Computed values

| formula | system | theory | remark | result |
|---|---|---|---|---|
| Mo(cyclo[CCHCHCHCHCH]) adsorbed on Mo(321) | - | optB88-vdW//rev-vdW-DF2 | the same calculation in rev-vdW-DF2 missed its lab check | formation energy (against Mo(s), CH4(g) and H2(g)) 4.78 eV |
| SiF2N(CH3)2 on Si-terminated RhSi(011) in the MnP structure, indexed with b < a < c | - | optB88-vdW//rev-vdW-DF2 | the same calculation in rev-vdW-DF2 missed its lab check | formation energy (against CH4(g), NH3(g), SiH4(g), HF(g) and H2(g)) -3.36 eV |
| PF2* on Si-terminated NiSi2(111) | - | rev-vdW-DF2 | this method missed its lab check | formation energy (against HF(g), PH3(g) and H2(g)) -1.12 eV |
| interstitial H near the interface of amorphous HfO2 on amorphous InGaZnO4 | 6.8 Å into the amorphous InGaZnO4 from interface 1, bonded to 1 O at charge +1, bonded to 1 O at charge -1, Fermi level at the VBM of amorphous InGaZnO4, against H2 molecules | DFT-HSE06 | one site in one model; the H stays a proton, with its electrons on the stack's own atoms; not checked against measurements | formation energy (charge -1) 3.36 eV |
| atomic Ni adsorbed on Al/Ni-terminated NiAl(110) precovered with 5.3 Al(CH3) per nm² | 0.94 nm² surface supercell | RPBE//rev-vdW-DF2 | the same calculation in rev-vdW-DF2 missed its lab check on clean surfaces | formation energy (against Ni(s)) -0.50 eV; change in adsorption energy from the clean surface (positive if weaker) -1.36 eV |
| nitrogen incorporated in place of oxygen in an amorphous oxide of In, Ga and Zn in the atomic ratio 2:2:1 | O site, pre-defect bonds to In of 2.05/2.07/2.14 Å, EF = EC, vs. ½N2 and ½O2 | HISS | a learned potential made the glass; not checked against measurements, and a related check on crystals missed; one site in one model | formation energy (charge +1) 5.70 eV; formation energy (charge -1) 3.81 eV |
| interstitial F in amorphous In-Ga oxide (In:Ga = 3:1) | at a site where it rests at charge -1 as a fluoride ion, with F bonded to In at 2.20 Å, In at 2.25 Å, Fermi level at the conduction band minimum, against ½F2 | DFT-HSE06 | a learned potential made the glass; not checked against measurements; one site in one model | formation energy (charge -1) -2.94 eV |
| cyclo[C(CH2CH3)CH2CH2CH2CH2] adsorbed on Ni/Si-terminated NiSi(111) | - | RPBE//rev-vdW-DF2 | the same calculation in rev-vdW-DF2 missed its lab check | formation energy (against CH4(g) and H2(g)) 6.27 eV |
| CH3C(C)CH3* on Ru(10-11) | - | r2SCAN+rVV10//rev-vdW-DF2 | the same calculation in rev-vdW-DF2 missed its lab check | formation energy (against CH4(g) and H2(g)) 2.32 eV |
| self-trapped holes (a peroxide at charge +2) in amorphous In-Ga-Zn oxide (In:Ga:Zn = 10:1:1) | on atoms within a few Å of an O site at the top of the valence band, originally bonded to Ga at 1.89 Å, In at 2.10 Å, In at 2.25 Å, In at 2.38 Å, Fermi level at the conduction band minimum, against the perfect film | HSE06 (relaxed in HSE06) | a learned potential made the glass; not checked against measurements, and a related check on crystals missed; one site in one model; includes a lasting rearrangement of the glass | formation energy (charge +2) 2.45 eV |
| CH2NH2(ads) on the mixed Sc–Si termination of ScSi(010) (unit cell edges c < a < b) | - | optB88-vdW//rev-vdW-DF2 | the same calculation in rev-vdW-DF2 missed its lab check | formation energy (against CH4(g), NH3(g) and H2(g)) 0.23 eV |
| cyclo[C(CH2CH3)CH2CH2CHCH]* on Ir(111) | - | rev-vdW-DF2 | this method missed its lab check | formation energy (against CH4(g) and H2(g)) 4.57 eV |
| molecular O2 interstitial defect in a-InGaZnO4 | relative to O2 gas with EF at the conduction band minimum, for a void-adjacent site whose q = 0 configuration is triplet O2 with neither O metal-bound | HISS | a learned potential made the glass; not checked against measurements, and a related check on crystals missed; without dispersion; one site in one model | formation energy (charge -1) -0.41 eV; formation energy (charge -2) -1.00 eV |
| C interstitial near the SiO2/4H-SiC(1-100) interface | 0.2 Å into the 4H-SiC from interface 1, bonded to 1 C + 1 O at charge +2, bonded to 1 C + 1 O + 1 Si at charge -4, Fermi level at the VBM of 4H-SiC, against graphite | HISS | one site in one model; includes a wider rearrangement of the stack; probably a metastable form; its depth differs with its charge; not checked against measurements | formation energy (charge +1) 1.01 eV |
| PO adsorbed on Ru/Si-terminated CsCl-type RuSi(110) | - | optB88-vdW//rev-vdW-DF2 | the same calculation in rev-vdW-DF2 missed its lab check | formation energy (against H2O(g), PH3(g) and H2(g)) -1.12 eV |
| CH2COH adsorbed on Ni(111) | - | optB88-vdW//rev-vdW-DF2 | the same calculation in rev-vdW-DF2 missed its lab check | formation energy (against CH4(g), H2O(g) and H2(g)) 2.37 eV |
| W(CO) adsorbed on W(110) | - | rev-vdW-DF2 | this method missed its lab check | formation energy (against W(s), CH4(g), H2O(g) and H2(g)) 1.95 eV |
| CH3C(N)CHO* on Cu(111) | - | rev-vdW-DF2 | this method missed its lab check | formation energy (against CH4(g), NH3(g), H2O(g) and H2(g)) 4.16 eV |
| Al(CH3CH(CH3)O)I adsorbed on Al-terminated γ-TiAl(110) | - | rev-vdW-DF2 | this method missed its lab check | formation energy (against Al(s), CH4(g), H2O(g), HI(g) and H2(g)) -1.71 eV |
| C2* on Rh(211) | - | r2SCAN+rVV10//rev-vdW-DF2 | the same calculation in rev-vdW-DF2 missed its lab check; the slab's lower magnetic state isn't used | formation energy (against CH4(g) and H2(g)) 2.59 eV |
| CH3CHC(CH)CHCHCH* on Si-terminated CoSi2(111) | - | rev-vdW-DF2 | this method missed its lab check | formation energy (against CH4(g) and H2(g)) 6.75 eV |
| CCCHCCF2 adsorbed on θ-CuAl2(001) with Al termination | - | RPBE//rev-vdW-DF2 | the same calculation in rev-vdW-DF2 missed its lab check | formation energy (against CH4(g), HF(g) and H2(g)) 9.69 eV |
| chlorine incorporated in place of oxygen in an amorphous oxide of In, Ga and Zn in the atomic ratio 1:2:1 | n-type limit (EF at the CBM), chemical potentials set by ½Cl2 and ½O2, original first shell of the O site: Ga at 1.86 Å, In at 2.06 and 2.16 Å | DD-PBE0 | a learned potential made the glass; not checked against measurements; one site in one model; may include the glass's own relaxation; the ion has left its site, so it's more like an interstitial near a neutral vacancy | formation energy (charge -1) 1.94 eV |
| TiH(NH2)Cl adsorbed on TiN(100) exposing both N and Ti atoms | - | rev-vdW-DF2 | this method missed its lab check | formation energy (against Ti(s), HCl(g), NH3(g) and H2(g)) -3.52 eV |
| nitrogen incorporated in place of oxygen in an amorphous oxide of In, Ga and Zn in the atomic ratio 2:3:1 | relative to half a molecule each of N2 and O2, electron chemical potential at the CBM, O site with original nearest neighbours Ga at 1.86, 2.06 Å and In at 2.20, 2.23 Å | DFT-HSE06 | a learned potential made the glass; not checked against measurements, and a related check on crystals missed; a single hole may be bound too weakly; one site in one model | formation energy (charge 0) 4.84 eV |
| amorphous indium gallium zinc oxide (In:Ga:Zn = 5:1:6 in atomic ratio) with interstitial chlorine | at a site where it rests at charge -1 as a chloride ion, with Cl bonded to Zn at 2.31 Å, Zn at 2.37 Å, In at 2.98 Å, Fermi level at the conduction band minimum, against ½Cl2 | HISS | a learned potential made the glass; not checked against measurements; one site in one model | formation energy (charge -1) -1.23 eV |
| interstitial H near the interface of Al2O3 on Al0.25Ga0.75N(0001) | 3.8 Å into the amorphous Al2O3 from interface 1, the Ga face, (0001), of Al0.25Ga0.75N against Al2O3, bonded to 1 O at charge +1, bonded to 2 Al at charge -1, Fermi level at the VBM of Al0.25Ga0.75N, against H2 molecules | HISS | one site in one model; not checked against measurements | formation energy (charge 0) 2.39 eV; formation energy (charge -1) 4.11 eV |
| Ta((CH3)3CN)(N(CH3)2)3(NH2) adsorbed on N-terminated ε-TaN(10-11) | - | RPBE//rev-vdW-DF2 | the same calculation in rev-vdW-DF2 missed its lab check | formation energy (against Ta(s), CH4(g), NH3(g) and H2(g)) 8.68 eV |
| amorphous indium gallium zinc oxide (In:Ga:Zn = 3:1:1 in atomic ratio) with interstitial fluorine | at a site where it rests at charge -1 as a fluoride ion, with F bonded to Ga at 1.95 Å, Zn at 2.12 Å, In at 2.25 Å, Fermi level at the conduction band minimum, against ½F2 | HSE06 (relaxed in HSE06) | a learned potential made the glass; not checked against measurements; one site in one model; includes a lasting rearrangement of the glass | formation energy (charge -1) -2.93 eV |
| Ti(CH3)2 adsorbed on Si-terminated C54-TiSi2(111) | - | RPBE//rev-vdW-DF2 | the same calculation in rev-vdW-DF2 missed its lab check | formation energy (against Ti(s), CH4(g) and H2(g)) 1.18 eV |
| AlCl3F adsorbed on RhAl(110) exposing both Al and Rh atoms | - | rev-vdW-DF2 | this method missed its lab check; some starts fell apart, so it may be short-lived | formation energy (against Al(s), HCl(g), HF(g) and H2(g)) -6.26 eV |
| interstitial H near the a-HfO2/a-InGa3Zn2O8 interface | amorphous InGa3Zn2O8 layer, 0.2 Å away from interface 1, bonded to 1 oxygen when the charge is +1, and to 1 hafnium and 1 zinc when it is -1, Fermi level at the top of the valence band of amorphous InGa3Zn2O8, with respect to H2 molecules | DFT-r2SCAN | one site in one model; not checked against measurements | formation energy (charge +1) -2.70 eV; formation energy (charge 0) 2.00 eV; formation energy (charge -1) 3.52 eV |